DFT results

When the neutral As_{i} defect in orthorhombic ordered GaAs0.125Sb0.875 [Amm2, #38] (32 atoms/cell) is calculated with r²SCAN+D3(BJ)-ATM, the total spin magnetic moment of the cell is 1 μB and the largest on-site spin moment is 0.317 μB. When the neutral V_{Ga} defect (site 1 of 2) in tetragonal MnGa2O4 (manganese gallium oxide) [I-4, #82] (35 atoms/cell) is calculated with PBEsol, the total spin magnetic moment of the cell is 22 μB and the largest on-site spin moment is 4.068 μB. We ran PBEsol+U on Te substituting for V in tetragonal scheelite BiVO4 [I41/a] (1 in 4) (remark: doubtful) and found that its total spin magnetic moment of the cell is 0.331 μB and its largest on-site spin moment is 0.064 μB. We ran SCAN+rVV10 on Ta substituting for Ag in chalcopyrite AgInSe2 [I-42d] (1 in 8) (remark: doubtful: the moment doesn't fit the electron count, so bands are partly filled on this k-mesh) and found that its total spin magnetic moment of the cell is 0.815 μB and its largest on-site spin moment is 0.672 μB.